Computed values

Ba3Pt2Sb4 in C2/m by r2SCAN+rVV10 → 400–700 nm absorption cross section per volume of a sphere in water in the small-particle limit 15 μm²/μm³, 700–1350 nm absorption cross section per volume of a sphere in water in the small-particle limit 6.6 μm²/μm³
Sr2Ca2Zn in I4/mmm by DFT-r2SCAN → 400–700 nm absorption cross section per volume of a sphere in water in the small-particle limit 61 μm²/μm³, 700–1350 nm absorption cross section per volume of a sphere in water in the small-particle limit 6.1 μm²/μm³
TiCu4Au in F-43m by DFT-r2SCAN → 400–700 nm absorption cross section per volume of a sphere in water in the small-particle limit 13 μm²/μm³, 700–1350 nm absorption cross section per volume of a sphere in water in the small-particle limit 4.8 μm²/μm³
CrP in P63/mmc by DFT-r2SCAN → 400–700 nm absorption cross section per volume of a sphere in water in the small-particle limit 12 μm²/μm³, 700–1350 nm absorption cross section per volume of a sphere in water in the small-particle limit 5.9 μm²/μm³
ScMg2 in P6/mmm by DFT-r2SCAN → 400–700 nm absorption cross section per volume of a sphere in water in the small-particle limit 32 μm²/μm³, 700–1350 nm absorption cross section per volume of a sphere in water in the small-particle limit 5.1 μm²/μm³
Sc3Sn2 in P4/mbm by DFT-r2SCAN → 400–700 nm absorption cross section per volume of a sphere in water in the small-particle limit 18 μm²/μm³, 700–1350 nm absorption cross section per volume of a sphere in water in the small-particle limit 6.7 μm²/μm³
Pd4Cu3As2 in P-3m1 by DFT-r2SCAN → 400–700 nm absorption cross section per volume of a sphere in water in the small-particle limit 19 μm²/μm³, 700–1350 nm absorption cross section per volume of a sphere in water in the small-particle limit 6.3 μm²/μm³
RaHg5 in P6/mmm by DFT-r2SCAN → 400–700 nm absorption cross section per volume of a sphere in water in the small-particle limit 19 μm²/μm³, 700–1350 nm absorption cross section per volume of a sphere in water in the small-particle limit 8.3 μm²/μm³
Sc3Pd2Al3Si in P-62m by DFT-r2SCAN → 400–700 nm absorption cross section per volume of a sphere in water in the small-particle limit 17 μm²/μm³, 700–1350 nm absorption cross section per volume of a sphere in water in the small-particle limit 4.0 μm²/μm³
PdInSn in F-43m by DFT-r2SCAN → 400–700 nm absorption cross section per volume of a sphere in water in the small-particle limit 11 μm²/μm³, 700–1350 nm absorption cross section per volume of a sphere in water in the small-particle limit 6.2 μm²/μm³
Sr2MgRh2 in P4/mbm by DFT-r2SCAN → 400–700 nm absorption cross section per volume of a sphere in water in the small-particle limit 17 μm²/μm³, 700–1350 nm absorption cross section per volume of a sphere in water in the small-particle limit 5.7 μm²/μm³
Ti4As3 in I-43d by DFT-r2SCAN → 400–700 nm absorption cross section per volume of a sphere in water in the small-particle limit 17 μm²/μm³, 700–1350 nm absorption cross section per volume of a sphere in water in the small-particle limit 5.2 μm²/μm³
SmGaSb2 in C2221 by r2SCAN+rVV10 → 400–700 nm absorption cross section per volume of a sphere in water in the small-particle limit 11 μm²/μm³, 700–1350 nm absorption cross section per volume of a sphere in water in the small-particle limit 4.5 μm²/μm³
Y2IrAu3Al4 in P-4m2 by DFT-r2SCAN → 400–700 nm absorption cross section per volume of a sphere in water in the small-particle limit 22 μm²/μm³, 700–1350 nm absorption cross section per volume of a sphere in water in the small-particle limit 6.1 μm²/μm³
WFe4Pd in F-43m by DFT-r2SCAN → 400–700 nm absorption cross section per volume of a sphere in water in the small-particle limit 11 μm²/μm³, 700–1350 nm absorption cross section per volume of a sphere in water in the small-particle limit 3.6 μm²/μm³
CaAuGa2 in Cmcm by DFT-r2SCAN → 400–700 nm absorption cross section per volume of a sphere in water in the small-particle limit 14 μm²/μm³, 700–1350 nm absorption cross section per volume of a sphere in water in the small-particle limit 6.0 μm²/μm³